ZnInBrCl2 [P21/m] was studied in r²SCAN+rVV10 shifted to the HSE06 gap, where its threshold energy for direct absorption of 1 per micrometer equals 3.83 eV, its calculated blueshift of the absorption onset from the bandgap equals 0.02 eV, its threshold energy for direct absorption of 10 per micrometer equals 4.02 eV, its direct absorption coefficient at 589 nm equals 0.00 per μm and its ideal solar conversion efficiency of a 0.5 micron thick PV cell without phonon-assisted absorption equals 0.2 %. Within r²SCAN shifted to the HSE06 gap, Rb2Zn2O3 [C2/m] is found to have a threshold energy for direct absorption of 1 per micrometer of 3.12 eV, a calculated blueshift of the absorption onset from the bandgap of 0.05 eV, a threshold energy for direct absorption of 10 per micrometer of 4.27 eV, a direct absorption coefficient at 589 nm of 0.00 per μm and an ideal solar conversion efficiency of a 0.5 micron thick PV cell without phonon-assisted absorption of 3.3 %. Within r²SCAN+rVV10 shifted to the HSE06 gap, C18H15Cl3N2Zn [P-1] is found to have a threshold energy for direct absorption of 1 per micrometer of 3.47 eV, a calculated blueshift of the absorption onset from the bandgap of 0.27 eV, a threshold energy for direct absorption of 10 per micrometer of 3.84 eV, a direct absorption coefficient at 589 nm of 0.00 per μm and an ideal solar conversion efficiency of a 0.5 micron thick PV cell without phonon-assisted absorption of 1.7 %. Within r²SCAN shifted to the HSE06 gap, Rb3K2TlF6 [C2/m] is found to have a threshold energy for direct absorption of 1 per micrometer of 5.45 eV, a calculated blueshift of the absorption onset from the bandgap of 0.00 eV, a threshold energy for direct absorption of 10 per micrometer of 5.46 eV, a direct absorption coefficient at 589 nm of 0.00 per μm and an ideal solar conversion efficiency of a 0.5 micron thick PV cell without phonon-assisted absorption of 0.0 %.